Simulation summary

According to r2SCAN+rVV10, a single Ru adatom on graphene under 3% of biaxial tension has a d$_{min}$(adatom–C) at the saddle point of the lowest-energy hopping path of 2.00 Å, a height h at the TS of the most favorable hop, above the top atom of the clean surface of 1.98 Å, a Bader partial charge at the lowest-barrier hop's transition state of 0.39 e and a size of the adatom's Hirshfeld spin moment at the activated state of the easiest hop of 1.86 Bohr magnetons. According to scalar-relativistic PBE0, an isolated pair of neutral Zr and Rh atoms (lowest electronic state found, head-on collision, by centre-of-mass energy) (remark: not checked against measurements) has an apsis of the collision at 1000 eV of 0.675 Å and an apsis of the collision at 3000 eV of 0.4779 Å. At the PBE0-D3(BJ)//ωB97X-D3(BJ) level, the exchange reaction IrF$_6$(g) + Al(CH$_3$)$_3$(g) → Ir(CH$_3$)F$_5$(g) + Al(CH$_3$)$_2$F(g) (remark: not checked against measurements; strong spin-orbit coupling is left out) shows a ΔH$_{rxn}$ at 298 K of -194.4 kJ/mol. At the r2SCAN on r2SCAN+rVV10 geometries level, Y_Hf–V_O complex at the 180° (100) domain wall in orthorhombic Pca2_1 HfO$_2$ (wall without tetragonal-mode reversal or polar-layer shift, moving with O kept inside its metal tetrahedron, one q = +1 complex per 51 Å² of wall, located at (0, 0, 0) and (0.25, -0.25, 0.25) in the non-polar parent cell, 3-fold O site) (remark: not checked against measurements; depends on the cell's width) shows a DW migration barrier, defect-free, same wall area of 0.321 eV. According to HSE06 on r2SCAN geometries, an In atom (bonded to 5 O and 1 H; to 5 O without the defect; 2.22 Å from the defect) at an O vacancy holding two H (charge +2; as one H on metal and a hydroxyl; the missing O was bonded to 4 In; nearest metals In at 2.0 Å, In at 2.2 Å, In at 2.3 Å, In at 2.5 Å and Ga at 3.5 Å) in amorphous mixed oxide of indium, gallium and zinc in the atomic proportions 3:1:2 (remark: such values missed their lab check, which had only other elements; a learned potential made the glass; includes a lasting rearrangement of the glass) has a ¹¹⁵In nuclear quadrupole coupling constant (C_Q) of 227 MHz. According to DFT-PBEsol, PbHfO$_3$ in its perovskite form (relaxed to zero stress, R3c symmetry, referred to the pseudocubic cell with a ≤ b ≤ c) (remark: not checked against measurements) has a ⟨B–X–B⟩ angle (B = octahedral cation, X = bridging anion) of 161.5 ° and a maximum lattice angle deviation from 90° of 0.3 °. According to scalar-relativistic MP2, the isolated neutral Ar–Ti diatomic system (lowest-energy state found, with respect to the isolated atoms) (remark: not checked against measurements; less sure, as one determinant describes the pair poorly) has an interaction energy at a separation of 0.6 Å of 518.0 eV. At the r2SCAN+rVV10//rev-vdW-DF2 level, Ni(CH2CHCH)Cp adsorbed on Ni(111) (remark: the same calculation in rev-vdW-DF2 missed its lab check) shows a formation energy w.r.t. Ni(s) + CH$_4$(g) + H$_2$(g) of 8.47 eV. According to HISS, N on O's site in amorphous In-Ga oxide (In:Ga = 1:5) (at an O site originally bonded to Ga at 1.87 Å, Ga at 1.91 Å, Ga at 1.92 Å) (remark: a learned potential made the glass; not checked against measurements, and a related check on crystals missed; one site in one model) has a transition level ε(+1/-1) measured down from the CBM of 1.17 eV and a transition level ε(+1/-1) measured from the VBM of 3.05 eV. According to r2SCAN with HSE06 band edges, Si in an interstitial position ($\mathrm{Si_{i}}$) in gallium nitride (GaN) (chemical potentials referenced to the elemental phases) (remark: a lower state may be missing; not checked against measurements) has a ΔH$_f$ (E$_F$ = E$_{VBM}$ + E$_g$/2) of 5.48 eV and a ground-state defect charge for E$_F$ − E$_V$ = E$_g$/2 of 2 e. At the RPBE on PBEsol geometries level, Au on Cu's site at the 1/2⟨110⟩ edge dislocation in Cu (space group Fm-3m) (Burgers vector 1/2⟨110⟩, line along ⟨112⟩, glide plane (111), one defect per 8.7 Å of line) (remark: the same calculation in r2SCAN missed its lab check) shows a defect–dislocation binding energy, positive for attraction of 0.21 eV. According to ωB97M-V/SMD//B3LYP-D4 with no outer waters, Fe(NH$_3$)$_3$(OH)(H$_2$O)⁺ (aq) (trigonal bipyramidal, quintet) has an IAO charge on Fe of 1.36 e, a ⟨q$_{IAO}$(NH3)⟩ per ligand of 0.12 e, a net IAO charge on coordinated hydroxide of -0.77 e, an IAO-derived charge of the aquo ligand of 0.06 e, an IAO charge on the most positive H of 0.424 e and a spin population ρ$_s$(Fe) of 3.75.